At the r2SCAN level, SrGe4Se4S (No. 71) (remark: doubtful) shows a me* of 0.13 mₑ.